Simulation summary

Positive charge carriers (holes) in antiperovskite OPbYb3 was studied in HSE06+SOC, where its thermoelectric power (TEP) at 900 K with doping of 1e+18 per cubic centimetre equals -28 μV K⁻¹, its thermoelectric power (TEP) at 900 K with doping of 1e+19 per cubic centimetre equals -9 μV K⁻¹, its thermoelectric power (TEP) at 900 K with doping of 1e+20 per cubic centimetre equals 104 μV K⁻¹ and its thermoelectric power (TEP) at 900 K with doping of 1e+21 per cubic centimetre equals 46 μV K⁻¹.
Within r2SCAN+SOC, n-type carriers in B2Nb3Ru5 in P4/mbm, tetragonal (remark: The undoped crystal's own electrons and holes change the coefficient by 10 μV/K or more up to 10²¹ per cm³ at 300 K, up to 10²¹ at 600 K and up to 10²¹ at 900 K, and the second set's often at heavier doping and lower temperature too. Those values, of which some even have their sign reversed, hang on the overlap, and on giving electrons and holes the same relaxation time. r2SCAN can close a real gap) is found to have a thermoelectric power (TEP) at 900 K with doping of 1e+19 per cubic centimetre of 4 μV K⁻¹.